Computed values

Q: What does r²SCAN give for the Sc-Y pair (ScHf–YHf) in m-HfO₂ (charge state 0)?
A: The Bader charge of one O atom 3.1 Å from the defect center is -1.35 e, the Bader charge of one O atom 3.6 Å from the defect center is -1.30 e, the Bader charge of one O atom 3.7 Å from the defect center is -1.30 e, the Bader charge of one O atom 3.8 Å from the defect center is -1.30 e, the Bader charge of one Hf atom 3.9 Å from the defect center is 2.65 e and the Bader charge of one O atom 4.3 Å from the defect center is -1.31 e.